At the r²SCAN+rVV10 level, monolayer WSe2 on HfTe2 shows an ideal work of separation (unrelaxed) of 0.265 J/m², an interlayer distance of 3.612 Å, a WF of the contact of 4.879 eV and a shift of the vacuum level caused by the 2D overlayer of -0.055 eV. According to r²SCAN+rVV10 with HSE06 band edges, Fm-3m Pd(111) on R-3c FeBO3(0001) (remark: this method failed a lab check: a barrier's change between two metals on one substrate) has a φBn of 1.02 eV and a φBp of 2.72 eV. According to HSE06, B replacing Ge or Si at the interface of SiO2 grown on Si0.5Ge0.5(001) (1.62×10¹⁴ per cm²) (remark: an idealized interface; this method failed its lab check) has an interface segregation energy with respect to a bulk-like site in Si0.5Ge0.5 of -0.23 eV. At the r²SCAN+rVV10 with HSE06 band edges level, I-4m2 KGa3(112)/P4mm BaTiO3(100) shows a valence band discontinuity ΔEv (positive if higher in the film) of 3.19 eV and a conduction band discontinuity ΔEc (positive if higher in the film) of 0.43 eV. At the r²SCAN+rVV10 level, a Fd-3m LuIr2(100)/I4/mmm Sr2TiO4(001) junction (remark: this method failed a lab check: work of separation) shows an interfacial work of separation of 1.87 J/m². At the dielectric-dependent PBE0 level, amorphous Y0.6Ti0.4O1.7 on GaN (remark: a learned potential made the glass) shows a calculated insulator bandgap Eg of 5.469 eV. At the r²SCAN level, the TiZn3/AlN(0001) metal-semiconductor junction shows a specific interfacial energy of 1.66 J/m². According to r²SCAN, the Ti2Ga3/3C-SiC(001) metal-semiconductor junction has a specific interfacial energy of 1.62 J/m².